[r²SCAN] Ag2Gd2Zn (P4/mbm): volumetric mass density = 8.47 g/cm^3, decomposition energy ΔEd (compound minus competing phases) = 100 meV atom⁻¹, E_coh = 3.25 eV per atom, density of states at the Fermi level = 0.80 per eV per atom
[GGA-PBE] CuAu-I-type MnPd: formation energy = -0.28 eV per atom